Computed values

Formula & System & Functional & Remark & Transition level above valence band of 4H-SiC (+2/+1) [eV] \\
\hline
O vacancy in the near-interface region of SiO₂ on polar-face 4H-SiC & 3.1 Å from interface 1 on the amorphous SiO₂ side, Si-face (0001) 4H-SiC/SiO₂ interface, bonded to 2 Si atoms & r2SCAN meta-GGA & one site in one model; a metastable level in HSE06; the same calculation in HSE06 missed its lab check & 0.63 \\